{"compound": "Na₄MgN", "space_group": "P4/nmm, no. 129", "method": "r²SCAN", "magnetic moment [μB per atom]": 0.00}